Compound & Case & Method & Remark & Mean optical dielectric constant \\
\hline
polar orthorhombic (Pca21) HfO$_{2}$ with La on 3.12% of the cation sites and P on 3.12% of the cation sites & zero pressure, one Hf$_{30}$LaPO$_{64}$ SQS & GGA-PBEsol & not checked against measurements & 5.06 \\
Hf$_{0.5}$Zr$_{0.5}$O$_{2}$:Ca,Ta (6.25 and 12.5 cat%, respectively) in the monoclinic P21/c phase & zero pressure, one Hf$_{13}$Zr$_{13}$Ta$_{4}$Ca$_{2}$O$_{64}$ SQS & r2SCAN+rVV10 & not checked against measurements & 4.77 \\